{"formula": "F-transfer step from adsorbed SiHF3 to the Rh(100) surface, SiHF3* → SiHF2* + F*", "xc": "harmonic transition-state theory on RPBE//rev-vdW-DF2", "remark": "it probably has a faster way to split; DFT didn't follow the whole path; the reactant is unbound in this method, so this means little", "log10 of the forward rate constant in s⁻¹ (200 °C)": 0.8, "log10 of the forward rate constant in s⁻¹ (300 °C)": 2.7, "log10 of the forward rate constant in s⁻¹ (400 °C)": 4.1}
{"formula": "β-Si3N4(0001) with 6.0 NH2 and 6.0 NH per nm²", "case": "band of the wag of NH2 bonded to Hf (2 modes per cell) at the reacting site before the step N-H* + N-Hf(NH2)3* → (N)2Hf(NH2)2* + NH3 (earlier: HfCl4 binds at N-H and loses Cl as HCl, then NH3 replaces the grafted group's Cl with NH2, releasing HCl (three times)), 1.5 nm² cell", "xc": "DFT (PBEsol)", "remark": "such values missed their lab check in r2SCAN+rVV10; less sure, as it couples to atoms that were held", "harmonic wavenumber (intensity-weighted mean) [cm-1]": 472}
{"formula": "amorphous In-Ga-Zn-O (In:Ga:Zn = 1:4:1)", "case": "O atom (of a hydroxyl; neighbours Ga at 1.85 Å (which has 4 O), In at 2.11 Å (5 O); H at 1.020 Å; 1.02 Å from the defect) at interstitial H (charge +1; as a hydroxyl; nearest metals In at 2.4 Å, Ga at 2.5 Å, Ga at 2.6 Å, Ga at 2.8 Å and Ga at 3.0 Å), spectral broadening 1 eV, measured ZnO peak used as the energy calibration standard", "xc": "r²SCAN with a full core hole", "remark": "such values missed their lab check; a learned potential made the glass", "onset of the O K-edge absorption (where the cross-section reaches 0.25 Mb) [eV]": 533.55, "centroid of the O K-edge absorption (over 528 to 548 eV) [eV]": 539.81, "peak energy of the O K-edge absorption (1st of 3 peaks) [eV]": 536.5, "peak energy of the O K-edge absorption (2nd of 3 peaks) [eV]": 539.8, "peak energy of the O K-edge absorption (3rd of 3 peaks) [eV]": 543.1}
{"formula": "bare monoclinic HfO2(-111)", "case": "Cl atom (in Cl3Ti; bonded to Ti, and to Hf of the surface) of the adsorbed product of the step TiCl3* → TiCl2* + Cl* (earlier: TiCl4 dissociates at its bond to Cl), coverage 0.76 per nm²", "xc": "PBEsol ΔSCF on r²SCAN+rVV10 geometries", "remark": "not checked against measurements; the product may have lower forms", "core-level Cl 2p3/2 binding-energy shift (relative to Cl bonded to Ti in gaseous TiCl4) [eV]": -1.46}
{"formula": "Al2O3 (amorphous, clean surface)", "case": "etch step *AlBr + HBr(g) → *AlBr-Br + H (on 1 Br) (HBr splitting its H-Br bond; once the site has reacted with 1 HBr), Al site with starting neighbours O 1.71 Å, O 1.79 Å, O 1.82 Å, Br 2.27 Å, cell area 1.11 nm²", "xc": "RPBE//r²SCAN+rVV10", "remark": "not checked against measurements; a lower path may exist; one patch of a glass that a learned potential made", "activation barrier (from the adsorbed state) [eV]": 0.81, "transition-state energy (relative to the separated reactants) [eV]": 0.64}
{"formula": "hydroxylated hexagonal La2O3(0001), with 10.0 OH per nm²", "case": "Cl atom (bonded to 2 La of the surface; accepting 3 H bonds from O) of reacted SiMe3Cl (split into C3H9Si (on O) and Cl (on La)), coverage 0.83 per nm²", "xc": "PBEsol ΔSCF on r²SCAN+rVV10 geometries", "remark": "its lab check passed, but had no case like this; one of several forms of this termination; the surface is metastable, as it has a lower form; other products may be lower; a little less sure, as it converged slowly", "core-level Cl 2p3/2 binding energy (from the vacuum level of the adsorbate-free surface, calibrated to one measured line) [eV]": 201.51}
{"formula": "amorphous In-Ga-Zn-O (In:Ga:Zn = 3:1:1)", "case": "In atom (bonded to 6 O; 3.75 Å from the defect) at an O vacancy with one H 2.2 Å away (charge -1; as H on metal; the missing O was bonded to 4 In; the metals nearest to the vacant site are In at 1.8 Å, In at 2.0 Å, In at 2.4 Å, In at 2.6 Å and In at 3.7 Å)", "xc": "DFT (r2SCAN)", "remark": "such values missed their lab check, which had only other elements; a learned potential made the glass; it may ionize in a larger cell; metals trap two of the electrons, and in HSE06 such forms are almost never as stable as charge +1", "quadrupole coupling C_Q of ¹¹⁵In [MHz]": 234, "field-gradient asymmetry η": 0.18}
{"formula": "HfO2 on SiO2 (both amorphous)", "case": "Hf atom (bonded to 5 O at 1.95 to 2.20 Å and 1 H at 2.02 Å; bonded to the added H; 0.8 Å into the amorphous HfO2 from the interface) at an O vacancy with added H (charge +1; 1.2 Å into the amorphous HfO2 from the interface) in a stack", "xc": "r²SCAN ΔSCF on HSE06 geometries", "remark": "atoms' shifts narrowly missed their lab check; one small model of the interface; the frozen core made Hf's shifts 21% too large in test molecules", "core-level Hf 4f binding-energy shift (relative to the same atom without the defect) [eV]": 0.33}
{"formula": "Pca2₁ ZrO2 with 6.25% Nd on cation sites, compensated by vacancies on 1.56% of O sites", "case": "(001) film, -2% biaxial strain, one Zr30Nd2O63 SQS", "xc": "r²SCAN+rVV10", "effective coordination number of Nd": 6.5, "mean bond length of Nd [Å]": 2.339, "effective coordination number of Zr": 6.7, "mean bond length of Zr [Å]": 2.129, "effective coordination number of O": 3.3, "mean bond length of O [Å]": 2.133}
{"formula": "gaseous 4-CF3C6H4NH2", "case": "name: 4-(trifluoromethyl)aniline", "xc": "binary-encounter-Bethe (BEB) theory on G0W0 levels//ωB97X-D3(BJ)", "remark": "not checked against measurements", "total electron-impact ionization cross section at 70 eV [Å²]": 20.1, "total electron-impact ionization cross section at 100 eV [Å²]": 20.2, "total electron-impact ionization cross section at 200 eV [Å²]": 16.9, "total electron-impact ionization cross section at 500 eV [Å²]": 10.4, "total electron-impact ionization cross section at 1000 eV [Å²]": 6.43}
{"formula": "elemental silicon (Si)", "sg": "Fd-3m", "case": "Cl_i at the 90° Shockley partial, Burgers vector 1/6⟨112⟩, line along ⟨110⟩, glide plane (111), core structure: glide set, with the single-period reconstruction, one defect per 15.4 Å of line", "xc": "HSE06 on r²SCAN geometries", "remark": "the same calculation in r2SCAN missed its lab check; the clean core has a lower form, which was corrected for", "binding energy to the dislocation (positive if they attract, Fermi level 0.1 eV above the valence band) [eV]": 1.55, "binding energy to the dislocation (positive if they attract, Fermi level 0.98 eV above the valence band) [eV]": 1.88}
{"formula": "wurtzite GaN", "sg": "P63mc", "case": "In on Ga's site next to Mn on Ga's site, charge 0, spin 2, about Cs symmetry, nucleus: Ga with 4 N at 1.94 to 1.95 Å, 3.15 Å from the atom with the most spin, mean of 2 alike", "xc": "r²SCAN on HSE06 geometries", "remark": "the isotropic part lacks core polarization; in a test radical the isotropic part was over 25% off the all-electron value", "isotropic ⁶⁹Ga hyperfine coupling a [MHz]": 17.8, "axial ⁶⁹Ga hyperfine coupling b (A∥ = a + 2b) [MHz]": 0.90}
{"formula": "near-interfacial O_i defect in an a-Al2O3/a-InGaZn4O7 stack", "case": "4.4 Å from interface 1 in a-Al2O3, bonded to 3 Al for q = +2 and to 4 Al for q = -2", "xc": "hybrid DFT (HSE06)", "remark": "one site in one model; the defect moves or rebonds away from this site; its depth differs with its charge; this method missed its lab check", "isotropic O-17 hyperfine coupling of the atom with the most spin (charge state +1) [MHz]": -51.8}
{"formula": "bare InAs (110) substrate", "case": "N atom (in H3N2; bonded to H and N, and to In of the surface) of the adsorbed product of the step N2H4 → NHNH2* + H* (N2H4 dissociates at a bond to H), coverage = 0.64/nm2", "xc": "PBEsol ΔSCF on r²SCAN+rVV10 geometries", "remark": "not checked against measurements; the product may have lower forms", "core-level N 1s binding-energy shift (relative to N bonded to 2 H and N in gaseous N2H4) [eV]": -3.38}
{"formula": "ordered Mg0.75Cd0.25Te", "sg": "P-43m", "case": "Al interstitial, chemically ordered alloy", "xc": "r²SCAN+rVV10", "remark": "the spin is unsure; a lower state may be missing", "unpaired electrons (charge +3)": 0.0, "unpaired electrons (charge +1)": 0.0, "unpaired electrons (charge 0)": 1, "unpaired electrons (charge -1)": 0.0, "local moment on the Al atom (charge 0, in its PAW sphere) [μB]": 0.05}
{"formula": "Ca+Ge co-substituted rocksalt AlN (cation-site fractions: 4.17% Ca, 4.17% Ge)", "case": "stress-free, Al44Ca2Ge2N48 SQS supercell, one configuration", "xc": "DFT-LDA", "remark": "not checked against measurements", "lattice constant a [Å]": 4.055}
{"formula": "interstitial hydrogen in amorphous tin zinc oxide (Sn:Zn = 1:1)", "case": "E_F at CBM, ½H2 as reference state, 155-atom structure no. 5", "xc": "HSE06 (relaxed in HSE06)", "remark": "a learned potential made the glass; the activation energy is too high, to judge by measurements on In-Ga-Zn oxides", "lowest formation energy plus long-range migration barrier (charge +1) [eV]": 0.16}
{"formula": "an extra Sb atom in amorphous La2O3", "case": "Fermi level at mid-gap", "xc": "DFT (r2SCAN)", "remark": "not checked against measurements; a learned potential made the glass", "most stable charge state [e]": 3}
{"formula": "ruthenium metal (Ru)", "sg": "P63/mmc", "case": "decohesion at a (0001) layer of manganese atoms substituting for ruthenium, manganese sheet concentration 3.95/nm², equivalent to 1 in every 4 primitive planar cells, neutral supercell, split at an interlayer distance of 2.13 Å", "xc": "r²SCAN+rVV10 on r²SCAN geometries", "remark": "not checked against measurements; r2SCAN probably overstates the clean faces' magnetism", "relaxed work of separation (both faces together) [J/m²]": 6.16}
{"formula": "glassy Al3O3N", "case": "one Ne atom, at one cell's bottleneck, in a ring of 5 Al, 1 N and 4 O atoms, centred 1.07 Å from the nearest atom of the undisturbed glass, closest contact Ne to Al 2.10 Å", "xc": "r²SCAN+rVV10", "remark": "a learned potential made the glass; bonds of the glass change", "length of the hop over the barrier [Å]": 2.3, "largest net move of an atom of the glass in the hop over the barrier [Å]": 1.5, "barrier of that single hop from its shallower side (at coarser settings) [eV]": 0.40, "barrier of that single hop from its deeper side (at coarser settings) [eV]": 1.98}
{"formula": "Ni3Al", "sg": "Pm-3m", "case": "interstitial Br, most stable site, Br next to 6 Ni, host Ni displaced off the lattice sites, Br taken from HBr with release of H2", "xc": "r²SCAN+rVV10 on rescaled r²SCAN geometries", "remark": "not checked against measurements; run without spin, though r2SCAN would give the crystal moments; the small cell strains the interstitial, raising its energy", "solution energy (without zero-point energy) [eV]": 6.23, "solution energy (with zero-point energy from r2SCAN) [eV]": 6.26}
{"formula": "the reactant complex of the gas-phase ligand exchange Sc(CH3)2Br + Al(CH3)3 → Sc(CH3)3 + Al(CH3)2Br", "case": "singlet", "xc": "ωB97X-D3(BJ)", "entropy at 298 K and 1 bar relative to the separated reactants [J/(mol K)]": -213.7, "Sc-Al distance (additional bond between the two reactants) [Å]": 2.79, "Sc-Al Mayer bond order (additional bond between the two reactants)": 0.17, "C-Al distance (additional bond between the two reactants) [Å]": 2.11, "C-Al Mayer bond order (additional bond between the two reactants)": 0.58, "total Hirshfeld charge on the first reactant's atoms [e]": 0.00}
{"formula": "AbA–BcB stacking of bilayer WSSe with its Se-W-S sheets in Se-to-Se contact", "case": "under +4% biaxial strain, stacking listed bottom to top, anions in uppercase", "xc": "r²SCAN+rVV10", "remark": "not checked against measurements", "interlayer spacing between the facing atomic planes [Å]": 3.277, "electrostatic potential step (vacuum above minus below) [mV]": -48.9, "interlayer shear mode of rigid layers [cm-1]": 15.0, "interlayer breathing mode of rigid layers [cm-1]": 26.1, "splitting of the top two valence bands at K [meV]": 57, "mean electrostatic potential at the upper layer's atoms minus the lower's [mV]": -48.1}
{"formula": "W vacancy near the amorphous HfO2/monolayer WS2 interface", "case": "monolayer WS2 side of interface 2, 3.1 Å in, site with 6 S neighbours", "xc": "HSE06+D3(BJ)", "remark": "one site in one model; includes a wider rearrangement of the stack; not converged with the cell's size; a broken-symmetry spin state; this method missed its lab check", "effective correlation energy U (charge +3) [eV]": 0.69}